Relaxed structures from a DFT study of an O vacancy near the interface of monoclinic ZrO2(001) on amorphous SiO2

They can include metastable forms and reference structures, such as a clean host or a free molecule. Learned potentials proposed many of the starting structures, and made any amorphous part.

A periodic cell (O355Si78Zr100, charge -2), relaxed in HSE06:
533
Lattice="11.6852 11.6515 0 -11.4247 11.6515 0 0 0 26.6745" pbc="T T T"
O -0.947 1.858 0.129
O 0.548 4.127 0.078
O 2.903 8.684 0.119
O -3.537 8.931 0.128
O -8.061 11.436 0.108
O 3.408 11.418 0.055
O 0.708 15.798 0.129
O 3.059 20.38 0.111
O 1.119 6.797 0.188
O -0.861 13.558 0.18
O 6.366 15.831 0.344
O 1.385 18.476 0.281
O -5.206 15.823 0.362
O -1.827 5.366 0.549
O 0.604 9.38 0.519
O -8.614 13.973 0.545
O 0.725 21.025 0.484
Zr 5.771 11.451 0.632
O 7.62 11.984 0.621
O 2.924 13.952 0.556
Zr -5.805 11.503 0.698
O -3.914 11.937 0.667
O -1.689 16.91 0.699
O 5.608 7.014 0.75
O -6.106 7.098 0.831
Zr 3.725 6.863 0.989
Zr -1.467 9.093 0.995
Zr 3.641 18.47 1.031
Zr -1.455 20.587 0.96
Zr 0.804 2.26 1.264
Zr -3.719 4.512 1.276
Zr 0.925 13.935 1.274
Zr -3.582 16.189 1.292
Zr 9.335 12.41 1.403
Zr -6.631 14.889 1.438
Zr 4.913 14.859 1.423
Zr -2.237 12.466 1.456
Zr 0.155 5.653 1.603
Zr 7.099 7.991 1.58
Zr -9.152 10.182 1.558
Zr 2.44 10.195 1.559
Zr 0.258 17.299 1.648
Zr -4.696 8.05 1.686
O 3.69 4.972 1.818
O 5.991 9.805 1.837
O -10.211 11.986 1.81
O 1.329 11.978 1.806
O 8.529 14.365 1.844
O 3.818 16.567 1.81
O -5.636 9.82 1.914
O -3.064 14.361 1.887
O -0.827 7.433 2.034
O -0.589 19.073 2.13
O -1.359 10.793 2.438
O -5.929 13.117 2.396
O 5.643 13.138 2.397
O -3.757 6.227 2.486
O 10.208 10.837 2.478
O 0.919 3.83 2.571
O 3.335 8.438 2.577
O -8.256 8.461 2.6
O 1.055 15.461 2.615
O -3.6 17.782 2.623
O -2.858 8.739 2.748
O -0.628 1.78 2.774
O 8.691 8.752 2.828
O 3.934 11.044 2.757
O -7.667 11.054 2.812
O -0.506 13.412 2.799
O 1.694 6.329 2.864
O -5.098 15.68 2.889
O 6.504 15.703 2.867
O 1.924 17.966 2.857
O -1.145 5.175 3.255
O 1.275 9.825 3.283
O -3.232 12.217 3.335
O 8.297 12.215 3.289
O -7.876 14.535 3.269
O 3.695 14.513 3.272
O 1.389 21.482 3.301
O -0.951 16.83 3.361
O 5.955 7.616 3.465
O -5.621 7.655 3.527
Zr 2.655 4.674 3.731
Zr -1.971 7.04 3.736
Zr 4.97 9.395 3.687
Zr -11.225 11.654 3.677
Zr 0.362 11.658 3.687
Zr -4.216 13.981 3.744
Zr 7.346 13.959 3.709
Zr 2.797 16.294 3.749
Zr -1.84 18.687 3.747
Zr -6.683 9.437 3.769
Zr -7.431 12.724 4.04
Zr 4.154 12.696 4.031
Zr 1.813 8.016 4.14
Zr -2.814 10.394 4.118
Zr 8.772 10.411 4.109
Zr -0.606 3.4 4.174
Zr -5.178 5.749 4.193
Zr -0.466 15.04 4.21
Zr -5.044 17.412 4.201
Zr 1.907 19.661 4.151
O 2.1 12.428 4.444
O -2.615 3.062 4.55
O 4.364 5.429 4.53
O -4.837 10.11 4.502
O 6.746 10.104 4.494
O -9.472 12.45 4.451
O 4.511 17.073 4.531
O -0.224 7.628 4.598
O -2.483 14.712 4.571
O -0.082 19.256 4.654
O 1.302 3.678 5.139
O -3.28 5.991 5.147
O -0.933 10.65 5.073
O 10.638 10.651 5.103
O -5.538 12.982 5.071
O 6.033 12.985 5.06
O -7.894 8.321 5.189
O 3.68 8.319 5.168
O 1.449 15.313 5.164
O -3.137 17.633 5.212
O 4.452 10.789 5.346
O -0.306 1.483 5.38
O -2.505 8.447 5.417
O -7.126 10.8 5.386
O -0.153 13.113 5.392
O -4.744 15.441 5.449
O 6.806 15.458 5.433
O -2.361 20.092 5.446
O 2.1 6.125 5.456
O 2.238 17.76 5.47
O 1.386 9.061 5.936
O -7.807 13.728 5.942
O 3.761 13.713 5.935
O -0.976 4.441 5.99
O -3.203 11.403 5.965
O 8.355 11.43 5.956
O -0.833 16.049 6.045
O 1.514 20.709 5.96
O -5.545 6.662 6.09
O 6.009 6.679 6.09
Zr 1.609 1.746 6.314
Zr 6.348 11.045 6.307
Zr -5.214 11.052 6.326
Zr 1.755 13.394 6.324
Zr -3.001 4.087 6.379
Zr 3.973 6.412 6.405
Zr -0.595 8.686 6.373
Zr -2.869 15.745 6.402
Zr 4.1 18.058 6.417
Zr -0.469 20.329 6.399
Zr 3.157 9.734 6.738
Zr -1.44 12.07 6.736
Zr 10.116 12.072 6.736
Zr -6.071 14.422 6.742
Zr 5.489 14.421 6.733
Zr 0.782 5.105 6.807
Zr -3.789 7.409 6.815
Zr -8.42 9.733 6.769
Zr 0.917 16.752 6.83
Zr -3.646 19.054 6.827
O -9.384 11.541 7.089
O 2.182 11.534 7.078
O 4.42 4.577 7.193
O -4.762 9.202 7.153
O 6.803 9.204 7.152
O -2.364 13.903 7.196
O 9.196 13.919 7.189
O 4.546 16.224 7.191
O -0.134 6.913 7.277
O 0.003 18.556 7.31
O -0.593 10.372 7.672
O -5.177 12.723 7.697
O 6.38 12.723 7.687
O -0.466 22.029 7.693
O 1.656 3.399 7.753
O -2.923 5.717 7.807
O -7.525 8.037 7.804
O 4.034 8.042 7.792
O 1.793 15.04 7.768
O -2.783 17.362 7.846
O 0.123 1.296 8.001
O -6.708 10.604 7.977
O 4.846 10.605 7.957
O 0.259 12.939 8.003
O 7.228 15.306 8.037
O 2.487 5.966 8.08
O -2.105 8.255 8.087
O -4.323 15.305 8.051
O 2.622 17.612 8.095
O -1.968 19.902 8.107
O 2.024 9.374 8.523
O 2.152 21.03 8.549
O -2.539 11.733 8.56
O 9.014 11.74 8.558
O -7.121 14.105 8.582
O 4.44 14.103 8.577
O -0.322 4.746 8.662
O -4.843 7.093 8.729
O 6.711 7.09 8.736
O -0.177 16.395 8.695
Zr -10.448 11.208 8.922
Zr 1.116 11.197 8.912
Zr -3.438 13.544 8.948
Zr 8.113 13.547 8.938
Zr 3.351 4.247 9.01
Zr -5.831 8.884 8.981
Zr 5.728 8.884 8.97
Zr 3.485 15.892 9.018
Zr -1.234 6.569 9.112
Zr -1.098 18.217 9.134
Zr -6.682 12.262 9.315
Zr 4.876 12.258 9.303
Zr 0.161 2.927 9.408
Zr -2.101 9.925 9.38
Zr 9.458 9.931 9.383
Zr 0.296 14.568 9.418
Zr -4.392 5.254 9.459
Zr 2.513 7.63 9.464
Zr -4.259 16.907 9.477
Zr 2.644 19.276 9.483
O -8.688 11.899 9.716
O 2.869 11.896 9.708
O -4.091 9.598 9.787
O 7.467 9.599 9.783
O -1.834 2.445 9.937
O -1.702 14.091 9.947
O -6.276 16.582 9.918
O 5.282 16.585 9.915
O 0.538 7.172 9.957
O 0.675 18.82 9.98
O -0.226 10.22 10.231
O -0.092 21.875 10.243
O -4.794 12.506 10.296
O 6.763 12.505 10.287
O 2.023 3.205 10.35
O -2.541 5.418 10.442
O -7.116 7.805 10.432
O 4.435 7.806 10.423
O 2.157 14.853 10.358
O -2.409 17.075 10.476
O 0.482 0.991 10.608
O -6.355 10.302 10.565
O 5.2 10.302 10.551
O 0.616 12.635 10.607
O -4.016 14.965 10.584
O 7.535 14.966 10.571
O 2.862 5.63 10.672
O 2.998 17.278 10.684
O -1.772 7.953 10.803
O -1.636 19.605 10.815
O 2.119 8.928 11.133
O -7.07 13.285 11.113
O 4.486 13.282 11.103
O -2.517 11.043 11.186
O 9.038 11.044 11.186
O 2.253 20.576 11.152
O -0.219 3.917 11.297
O -0.085 15.551 11.317
Zr -2.269 3.664 11.631
O -4.8 6.194 11.597
Zr -9.081 12.864 11.575
Zr 2.476 12.862 11.57
Zr -2.133 15.309 11.648
O -4.677 17.845 11.595
Zr 4.747 5.975 11.662
Zr 0.113 8.322 11.75
Zr -4.43 10.539 11.658
Zr 7.127 10.533 11.652
Zr 4.884 17.623 11.669
Zr -5.248 13.874 11.827
Zr 6.307 13.87 11.816
Zr 0.247 19.971 11.767
Zr -7.686 9.547 11.931
Zr 3.867 9.545 11.916
Zr -0.721 11.629 11.877
Zr 10.834 11.629 11.881
Zr 1.57 4.627 12.063
Zr 1.701 16.276 12.074
O -3.948 8.84 12.447
O 7.609 8.834 12.438
O -8.504 11.236 12.389
O 3.051 11.232 12.383
Zr -3.076 7.102 12.462
O -6.386 15.524 12.547
O 5.17 15.522 12.538
Zr -2.942 18.746 12.457
O 1.472 6.942 12.599
O 1.607 18.587 12.611
O -0.465 9.919 12.737
O -0.338 21.571 12.746
O 2.569 2.915 12.904
O -4.183 12.34 12.934
O 7.374 12.341 12.926
O -1.733 13.289 12.895
O 9.824 13.295 12.886
O 2.702 14.561 12.905
O 4.005 7.801 13.046
O -2.117 4.976 13.15
O -7.543 7.796 13.053
O -6.059 10.608 13.139
O 5.5 10.606 13.127
O -3.751 14.741 13.093
O 7.805 14.744 13.079
O -10.744 12.272 13.226
O 0.812 12.272 13.222
O -1.983 16.618 13.167
O 3.31 5.464 13.304
O -0.984 7.12 13.257
O 3.447 17.109 13.314
O -0.852 18.764 13.265
Si 2.726 6.95 13.613
O 4.926 13.254 13.649
Si -7.394 14.767 13.589
Si 4.165 14.763 13.582
Si 2.864 18.596 13.621
O 0.484 4.835 13.681
O -6.635 13.256 13.662
Si -3.138 13.367 13.703
Si 8.418 13.371 13.691
O 0.619 16.485 13.696
Si -0.875 5.623 13.985
Si -0.743 17.27 13.999
O 1.585 9.874 14.313
Si -6.38 11.708 14.278
Si 5.181 11.706 14.266
O 1.718 21.525 14.314
O -3.392 7.006 14.461
Si -10.742 11.334 14.526
Si 0.816 11.337 14.524
O -3.269 18.656 14.453
O 2.293 7.456 15.096
O -0.684 11.067 15.127
O 10.868 11.062 15.128
O -7.627 11.158 15.108
O 3.931 11.157 15.091
O -7.475 15.233 15.091
O 4.088 15.222 15.085
O 2.432 19.107 15.103
O -3.233 13.346 15.33
O 8.323 13.35 15.319
O -5.291 11.901 15.445
O 6.267 11.9 15.436
O -1.034 5.401 15.589
Si 1.632 8.854 15.584
O -0.905 17.051 15.604
Si 1.761 20.502 15.584
O 9.072 9.15 15.69
O -2.475 9.156 15.681
O -9.932 11.995 15.787
O 1.63 11.996 15.783
Si -3.21 7.709 15.883
Si -3.098 19.357 15.878
O 0.104 8.73 16.08
Si -1.092 9.842 16.113
O 0.228 20.37 16.061
Si -0.964 21.484 16.111
Si -8.641 11.181 16.343
Si 2.924 11.182 16.332
Si -4.539 13.038 16.291
Si 7.022 13.036 16.282
O 6.879 7.907 16.549
O -5.439 14.384 16.523
O 6.121 14.38 16.524
Si 4.731 15.235 16.549
O -4.652 7.907 16.566
Si -6.833 15.234 16.557
O -9.045 9.64 16.703
O 2.525 9.641 16.696
O 4.742 5.142 16.931
O 4.883 16.799 16.908
Si -1.163 5.86 17.13
O -2.381 6.916 17.058
Si -1.057 17.514 17.142
O -2.289 18.552 17.058
O -7.945 14.57 17.512
O 3.613 14.582 17.505
O 0.221 6.548 17.614
O -1.218 10.427 17.598
O 10.353 10.414 17.598
O -8.027 11.927 17.624
O 3.546 11.935 17.605
O 0.308 18.234 17.629
O -6.904 7.732 17.709
O -4.216 12.41 17.745
O 7.356 12.4 17.73
O 4.656 7.72 17.751
Si -5.409 8.365 17.897
Si 6.155 8.355 17.903
O 6.359 9.95 17.997
O -5.202 9.959 17.997
Si 4.352 17.845 18.03
Si 4.245 6.178 18.078
O -1.418 4.701 18.278
O 2.668 6.076 18.344
O -1.294 16.358 18.296
O 2.771 17.748 18.258
Si -8.364 13.306 18.408
Si 3.2 13.31 18.392
O 1.631 13.311 18.742
O 1.493 1.67 18.761
Si -4.488 11.179 18.79
Si 7.081 11.172 18.778
Si 1.199 6.432 18.89
Si 1.324 18.096 18.869
Si -1.427 10.721 19.157
Si 10.137 10.709 19.157
O 6.717 7.747 19.308
O -4.884 7.757 19.316
O 5.059 5.706 19.385
O -3.031 10.816 19.426
O 8.533 10.803 19.418
O 5.12 17.378 19.367
O -0.642 12.08 19.524
O 10.913 12.073 19.527
O 1.238 7.814 19.705
O -7.438 13.378 19.712
O 4.127 13.383 19.693
O 1.394 19.467 19.699
Si -0.766 4.414 19.768
O 0.609 5.271 19.849
Si -0.617 16.071 19.776
O 0.764 16.921 19.828
Si 0.378 1.477 19.924
O 6.019 11.532 19.939
Si 0.519 13.13 19.91
O -0.746 9.539 20.033
O -5.552 11.525 19.955
O -0.607 21.178 20.034
O -0.397 2.878 20.064
O -0.247 14.532 20.054
Si -5.404 6.49 20.176
Si 6.214 6.49 20.192
O -4.164 5.501 20.409
O -9.737 10.21 20.529
O 1.819 10.213 20.514
O -3.964 17.173 20.456
Si 0.696 9.034 20.587
Si 0.834 20.674 20.589
Si -6.6 12.47 20.743
Si 4.97 12.474 20.72
O -1.754 4.847 20.977
O -1.572 16.496 21.012
O -10.251 12.641 21.27
O 1.32 12.645 21.253
Si -3.211 5.034 21.625
O -6.08 6.891 21.599
O 5.531 6.9 21.608
Si 2.225 11.332 21.633
O -7.748 11.658 21.592
O 3.826 11.656 21.564
O -5.633 13.446 21.575
O 5.929 13.453 21.555
Si -9.351 11.325 21.657
Si -3.026 16.673 21.676
O 0.533 8.616 22.145
O -6.12 15.946 22.124
O 5.371 15.94 22.101
O 0.671 20.233 22.139
O -3.633 15.237 22.207
O 7.876 15.275 22.218
Si -5.15 14.697 22.459
Si 6.362 14.71 22.451
Si 5.124 5.795 22.724
Si 5.178 17.434 22.706
O -3.222 6.218 22.753
O -3.03 17.809 22.843
O -9.817 10.686 23.092
O 1.785 10.703 23.077
O 3.618 5.901 23.238
O 3.68 17.548 23.232
Si 0.783 9.464 23.504
Si 0.899 21.062 23.514
O -5.509 5.95 23.965
O -5.342 14.147 23.976
O 6.154 14.167 23.965
O -5.331 17.607 23.999
Si -4.087 6.68 24.067
O -0.616 10.025 24.053
Si -3.896 18.323 24.147
O -0.519 21.537 24.099
O -4.309 8.258 24.315
O 7.278 8.271 24.255
O 1.728 4.73 24.438
O 10.424 12.35 24.406
O -0.194 3.013 24.504
O 8.405 10.577 24.456
O -1.23 12.453 24.463
O 1.75 16.474 24.478
O -3.135 10.509 24.575
O -0.243 14.84 24.587
Si 3.242 5.211 24.664
O 1.355 8.512 24.672
O -7.866 13.12 24.676
O 3.637 13.111 24.659
Si 3.292 16.876 24.67
O 1.513 20.109 24.665
O -0.752 5.533 24.839
Si -1.626 10.935 24.907
Si 9.918 10.879 24.902
Si -6.588 14.113 24.99
Si 4.903 14.117 24.973
O -7.248 15.579 25.011
O 4.212 15.568 24.979
Si 0.349 4.399 25.149
O -0.645 17.445 25.139
Si 7.371 9.585 25.236
Si 0.368 16.214 25.246
Si -0.333 1.633 25.294
Si -0.292 13.422 25.319
O -3.317 6.085 25.362
Si -4.157 9.511 25.36
O -3.202 17.784 25.498
O 6.019 10.375 25.623
O 1.226 12.869 25.729
O 3.449 6.239 25.836
O -5.491 10.305 25.77
O -10.259 12.75 25.755
O 3.611 17.878 25.841
Si -1.776 6.266 25.852
O -1.356 7.787 26.074
Si -8.627 12.772 26.073
Si 2.865 12.781 26.052
Si -1.738 18.203 26.226
Si 1.402 8.275 26.274
Si 1.558 19.947 26.277
O -6.167 13.507 26.446
O 5.343 13.525 26.428
O -1.486 10.885 26.521
O 10.021 10.885 26.513
O 8.005 9.104 26.664
